First-principles data

Bi3Sb3Se4Te5 (Cm, #8)
functional: MACE-MPA-0+D3(BJ) (machine-learned potential)
shear modulus (Hill average): 16.80 GPa
Young's modulus (Hill average): 43.15 GPa